At the r2SCAN+rVV10 level, Tb-doped, O-deficient tetragonal ZrO2 (P42/nmc) with Tb on 6.25% of cation sites and compensating vacancies on 1.56% of O sites (no applied stress, one SQS realization with cell contents Zr30Tb2O63) shows an average AIM (Bader) charge of Tb of 2.22 e, an average AIM (Bader) charge of Zr of 2.69 e and an average AIM (Bader) charge of O of -1.35 e.